Calculated properties

compound & case & functional & remark & bond strength (BDE, 0 K) [eV] \\
\hline
the gas-phase dissociation Hhfac → CF3C(OH)CHCO + CF3 & parent molecule: hexafluoroacetylacetone (enol) & ωB97M-V//ωB97X-D3(BJ) & not checked against measurements & 3.81 \\
the gas-phase dissociation SiH3Me → SiH3 + CH3 & - & r2SCAN-D4//ωB97X-D3(BJ) & not checked against measurements & 3.45 \\
gas-phase dissociation PbMe4 → PbMe3 + CH3 & - & ωB97M-V//ωB97X-D3(BJ) & not checked against measurements & 2.48 \\
gas-phase dissociation HfCl3(OtBu) → HfCl2(OtBu) + Cl & - & PBE0-D3(BJ)//ωB97X-D3(BJ) & not checked against measurements & 5.26 \\
gas-phase dissociation GeHMe3 → GeMe3 + H & - & r2SCAN-D4//ωB97X-D3(BJ) & not checked against measurements & 3.51 \\
the gas-phase dissociation MgMe(OH) → Mg(OH) + CH3 & - & CCSD(T)//ωB97X-D3(BJ) & not checked against measurements & 2.74 \\
gas-phase dissociation i-Si4H10 → Si(SiH3)3 + H & - & CCSD(T)//ωB97X-D3(BJ) & not checked against measurements & 3.57 \\
gas-phase dissociation Mo(O)Et → MoO + C2H5 & - & CCSD(T)//ωB97X-D3(BJ) & not checked against measurements; some of this molecule's thresholds have a large triples correction & 2.74 \\
reaction In(AsH$_{3}$)(g) → In(g) + AsH$_{3}$(g) & - & B2GP-PLYP-D3(BJ)//ωB97X-D3(BJ) & not checked against measurements & 0.11 \\
RuCl3 + O channel of gas-phase RuOCl3 dissociation & - & B2GP-PLYP-D3(BJ)//ωB97X-D3(BJ) & not checked against measurements & 4.58 \\
the gas-phase dissociation COF2 → FCO + F & - & ωB97M-V//ωB97X-D3(BJ) & not checked against measurements & 5.25 \\
gas-phase dissociation MeCN → CMe + N & parent molecule: acetonitrile & ωB97M-V//ωB97X-D3(BJ) & not checked against measurements & 9.21 \\
bond scission in a free RhO(OH) molecule to form RhO and OH & - & r2SCAN-D4//ωB97X-D3(BJ) & not checked against measurements & 3.28 \\
cleavage of the GeI$_{2}$–H bond in gas-phase GeHI$_{2}$ & - & PBE0-D3(BJ)//ωB97X-D3(BJ) & not checked against measurements & 1.48 \\
gas-phase dissociation GaMe2Br → GaMeBr + CH3 & - & r2SCAN-D4//ωB97X-D3(BJ) & not checked against measurements & 2.91 \\
cleavage of the TiHF$_{2}$–F bond in gas-phase TiHF$_{3}$ & - & r2SCAN-D4//ωB97X-D3(BJ) & not checked against measurements & 6.22 \\
RuCl2 + CO dissociation channel of the isolated RuCl2(CO) molecule & - & B2GP-PLYP-D3(BJ)//ωB97X-D3(BJ) & not checked against measurements & 1.38 \\
cleavage of the InF$_{2}$–F bond in gas-phase InF$_{3}$ & - & B2GP-PLYP-D3(BJ)//ωB97X-D3(BJ) & not checked against measurements & 4.30 \\
cleavage of the YH–H bond in gas-phase YH$_{2}$ & - & r2SCAN-D4//ωB97X-D3(BJ) & not checked against measurements & 2.98 \\
cleavage of the ReF$_{3}$–F bond in gas-phase ReF$_{4}$ & - & r2SCAN-D4//ωB97X-D3(BJ) & not checked against measurements & 4.88 \\
cleavage of the GaHI–H bond in gas-phase GaH$_{2}$I & - & PBE0-D3(BJ)//ωB97X-D3(BJ) & not checked against measurements & 3.10 \\
cleavage of the ReF$_{3}$–O bond in gas-phase ReOF$_{3}$ & - & ωB97M-V//ωB97X-D3(BJ) & not checked against measurements & 5.99 \\
gas-phase dissociation IrCp(thf) → Ir(thf) + Cp & thf: tetrahydrofuran & B2GP-PLYP-D3(BJ)//ωB97X-D3(BJ) & not checked against measurements; includes a large, rough spin-orbit shift; a ground state's spin is unsure & 3.73 \\
the gas-phase dissociation ReBr3 → ReBr2 + Br & - & r2SCAN-D4//ωB97X-D3(BJ) & not checked against measurements & 2.95 \\
the gas-phase dissociation PtOBr → PtBr + O & - & B2GP-PLYP-D3(BJ)//ωB97X-D3(BJ) & not checked against measurements; a ground state's spin is unsure & 3.82 \\
cleavage of the TaCl$_{3}$(O$_{2}$CH)–Cl bond in gas-phase TaCl$_{4}$(O$_{2}$CH) & - & ωB97M-V//ωB97X-D3(BJ) & not checked against measurements & 3.75 \\
the gas-phase dissociation GeMe2(OMe)2 → GeMe2(OMe) + OCH3 & - & PBE0-D3(BJ)//ωB97X-D3(BJ) & not checked against measurements & 3.81 \\
gas-phase dissociation Hf(OMe)3 → Hf(OMe)2 + OCH3 & - & r2SCAN-D4//ωB97X-D3(BJ) & not checked against measurements & 5.19 \\
gas-phase dissociation Hf(NH2)2(NMe2)2 → Hf(NH2)2(NMe2) + NMe2 & - & r2SCAN-D4//ωB97X-D3(BJ) & not checked against measurements & 3.79 \\
cleavage of the TaCl$_{2}$I–Cl bond in gas-phase TaCl$_{3}$I & - & B2GP-PLYP-D3(BJ)//ωB97X-D3(BJ) & not checked against measurements; a ground state's spin is unsure & 4.53 \\
gas-phase dissociation AlMe(SMe) → Al(SMe) + CH3 & - & PBE0-D3(BJ)//ωB97X-D3(BJ) & not checked against measurements & 1.82 \\
bond scission in a free SiF$_{2}$(NH$_{2}$) molecule to form SiF$_{2}$ and NH$_{2}$ & - & ωB97M-V//ωB97X-D3(BJ) & not checked against measurements & 2.38 \\